A (001) film of GeO2 (about 10 Å thick, with S for the outermost O) was studied in DFT (PBEsol), where its theoretical smallest direct gap equals 2.097 eV.
Within HSE06+D3(BJ), an atomically thin sheet of ScSiSe3 (R-3) (2L) is found to have a theoretical smallest direct gap of 2.203 eV.
IrAsTe (P21/c) was studied in HSE06 hybrid DFT, where its theoretical smallest direct gap equals 1.268 eV.
a (010)-oriented Zn4CdSe3Te2 surface (Imm2) (d_slab = 6.3 Å) was studied in N12-SX, where its theoretical smallest direct gap equals 2.125 eV.
The (100) surface of GaAl2P2Sb (I-4m2) (4.0 Å film) was studied in HSE06 hybrid DFT, where its theoretical smallest direct gap equals 2.005 eV.
The (11-20) surface of In4NP3 (P3m1) (6.0 Å film) was studied in HISS, where its theoretical smallest direct gap equals 2.053 eV.
Li2H6PtO6 (P-3) was studied in HSEsol, where its theoretical smallest direct gap equals 4.536 eV.
In experiments on bulk La2Se3 (I-43d), the band gap is 2.3 eV. Within HISS, a (010)-oriented lanthanum(III) selenide surface (P21/m) (d_slab = 10.6 Å) is found to have a theoretical smallest direct gap of 2.356 eV.